Formula & Space group & Theory & Density [g/cm³] & Energy above competing phases [meV/atom] & Cohesive energy [eV/atom] & States at Fermi level [per eV per atom] \\
\hline
AuCd2Zn & Fm-3m & DFT (r2SCAN) & 10.98 & 136 & 1.79 & 0.25 \\